Simulation summary

Interstitial Ru in zinc-blende CdS (F-43m) was studied in DFT-r2SCAN, where its Ru–S nearest-neighbour bond length for charge +3 equals 2.42 Å, its Ru–S nearest-neighbour bond length for charge +2 equals 2.42 Å, its Ru–S nearest-neighbour bond length for charge +1 equals 2.51 Å and its Ru–S nearest-neighbour bond length for charge 0 equals 2.29 Å.